1. m-ZrO2, V_{O}–La_{Zr} center, charge 0, spin 1/2, on the O site with 3 Zr at a mean 2.09 Å, about C1 symmetry, nucleus: Zr with 7 O at 2.04 to 2.29 Å, 3.46 Å from the atom with the most spin: r²SCAN on HSE06 geometries (remark: not checked against measurements) quadrupolar coupling constant of ⁹¹Zr -22.3 MHz